LaLu$_{5}$IrTe$_{2}$ in Amm2 by r2SCAN meta-GGA → mean atomic volume 26.2 Å³ per atom
ScTaMo$_{4}$ in C2/m by PET-OMat-S (machine-learned potential) → formation energy from the elements -0.04 eV atom⁻¹
β′-TaRu, -1% biaxial strain in the (100) plane by r2SCAN meta-GGA → DOS near E$_{F}$ (about ±0.2 eV) 0.930 states/eV per atom, average band velocity magnitude at E$_{F}$ 5.043 10⁵ m/s, E(ε) − E(0) 4.098 meV per atom, mean biaxial stress (tension positive) -4.005 GPa
LuGaO$_{3}$ in Pm$\bar{3}$m by BEEF-vdW → incompressibility 184 GPa
In$_{2}$Ga$_{3}$As$_{3}$Sb$_{2}$ in R3m, +1.5% uniaxial strain along [0001] by r2SCAN meta-GGA → mean atomic volume 27.8 Å³ per atom
Mg6S4SeTe in Cm by BEEF-vdW (remark: doubtful: it includes the strain energy of another functional's geometry) → formation energy from the elements -1.35 eV atom⁻¹
LiNi$_{5}$ in P$\bar{6}$2m by PBEsol+SOC → net magnetization 0.42 μB/atom
C$_{14}$H$_{8}$N$_{2}$ in P2$_{1}$ by DD-r2SCANH (remark: doubtful: this method may have relaxed the cell to another structure than the given one) → calculated bandgap energy 4.58 eV
FePt$_{3}$Ni$_{2}$ in Cmmm by r2SCAN meta-GGA → incompressibility 231 GPa
Sc$_{2}$Pt$_{11}$AuIn$_{2}$ in I4/mmm by r2SCAN meta-GGA → DOS near E$_{F}$ (about ±0.4 eV) 0.514 states/eV per atom
Co$_{2}$PdNi$_{6}$ in C2/m by r2SCAN meta-GGA → calculated bandgap energy 0.00 eV
AlBrI$_{2}$ in P$\bar{1}$, at 4 GPa by r2SCAN+D3(BJ) → calculated E$_{g}$^dir 3.094 eV